HSE06 run on cassiterite (tin dioxide), iridium on the tin site (Ir_Sn), charge +1, spin 1, about D2h symmetry, nucleus: Sn with 6 O at 2.06 to 2.08 Å, 5.87 Å from the atom with the most spin, mean of 4 alike (remark: the isotropic part lacks core polarization) finished: tin-119 hyperfine tensor eigenvalue with the smallest absolute value = 2.19 MHz, intermediate-magnitude principal value of the ¹¹⁹Sn hyperfine tensor = 3.18 MHz, largest-magnitude ¹¹⁹Sn A-tensor principal component = 3.19 MHz